Computed values

* interstitial Si near the interface of Si4O5N2 on Si(001), 1.2 Å into the Si from interface 1, bonded to 1 N + 1 O + 1 Si at charge +2, bonded to 1 N + 3 Si at charge 0: HSE06 (remark: one site in one model; a metastable level; this method missed its lab check) (+2/+1) charge transition level above the Si VBM 0.43 eV, EC − Et (+2/+1, Si) 0.69 eV, (+2/+1) charge transition level above the VBM of amorphous Si₄O₅N₂ 2.93 eV, E_CBM(a-Si₄O₅N₂) − ε(+2/+1) 3.07 eV, (+1/0) charge transition level above the Si VBM 0.30 eV, EC − Et (+1/0, Si) 0.82 eV
* vacant O site near the junction of SiO₂ with the (110) surface of Si, 3.4 Å deep in the a-SiO₂ layer measured from interface 2, bonded to 2 Si: HISS (remark: one site in one model; one charge is only metastable; the carrier is trapped on other atoms nearby; its rebonding leaves an atom further out short of a bond; the same calculation in HSE06 missed its lab check) (+1/0) charge transition level above the Si VBM -0.54 eV
* interstitial H near the interface of HfO2/SiO2 on Si(110), 0.1 Å into the Si from interface 1, the upper (110) face of Si against SiO2, bonded to 1 O at charge +1, bonded to 1 Si at charge -1: r2SCAN (remark: one site in one model; a metastable level in HSE06; its rebonding leaves an atom further out short of a bond; its depth differs with its charge; the same calculation in HSE06 missed its lab check) (+1/0) charge transition level above the Si VBM 0.70 eV
* an N vacancy with added 2 F near the interface of Si2N2O on Si(001), 0.2 Å into the Si from interface 1: HSE06 (remark: one site in one model; one charge is only metastable; this method missed its lab check) (+3/+2) charge transition level above the Si VBM -0.04 eV
* a Si vacancy with added 4 H near the interface of HfO2 on Si(001), 3.1 Å into the Si from interface 1, the upper (001) face of Si against HfO2: TASK (remark: one site in one model; its depth differs with its charge; the same calculation in HSE06 missed its lab check) (+2/+1) charge transition level above the Si VBM 0.07 eV, (+1/0) charge transition level above the Si VBM 0.11 eV
* C_Si + H near the Si₃N₄/Si(001) interface, 3.8 Å deep in Si, measured from interface 1: TASK (remark: one site in one model; one charge is only metastable; the same calculation in HSE06 missed its lab check) (+1/0) charge transition level above the Si VBM 1.14 eV
* interstitial H near the interface of Al2O3 on Si(001), 0.0 Å into the amorphous Al2O3 from interface 2, the lower (001) face of Si against Al2O3, bonded to 1 Si at charge +1, bonded to 1 Si at charge -1: r2SCAN (remark: one site in one model; a metastable level in HSE06; its rebonding leaves an atom further out short of a bond; the same calculation in HSE06 missed its lab check) (+1/0) charge transition level above the Si VBM 0.72 eV